Calculated properties

[GGA-PBE] HfSnW2O10 [Cm, #8] (remark: doubtful: the cell and its end members may not have kept one structure): excess enthalpy over a mechanical mixture of Pm SnWO5 and Pm HfWO5 = -15.99 meV atom⁻¹